DFT results

Be3CdS3Se (space group R3m)
functional: DFT-PBEsol
elastic stiffness coefficient c13: 42.64 GPa
elastic stiffness coefficient c33: 188.1 GPa
elastic stiffness coefficient c44: 32.11 GPa
VRH Poisson's ratio: 0.278
vL (polycrystal): 5.887 km s⁻¹
isotropic aggregate VS: 3.267 km s⁻¹

RbBrCl2 (space group R-3m)
functional: DFT-HSE06
elastic stiffness coefficient c13: 5.11 GPa
elastic stiffness coefficient c33: 27.05 GPa
elastic stiffness coefficient c44: 4.74 GPa
VRH Poisson's ratio: 0.338
vL (polycrystal): 2.266 km s⁻¹
isotropic aggregate VS: 1.121 km s⁻¹